Task: estimate the HSE06 result for chalcopyrite CuGaTe$_{2}$.
Answer: calculated VBM–CBM gap 1.3 eV
Measurements on it find a band gap of 1.23 eV (chalcopyrite).